{"compound": "ZrTiHf4S12", "system": "sheet", "method": "r2SCAN", "remark": "doubtful: it includes the strain energy of another functional's geometry", "energy of mixing from ZrHf2S6 and TiHf2S6 as such sheets [meV/atom]": 2.272}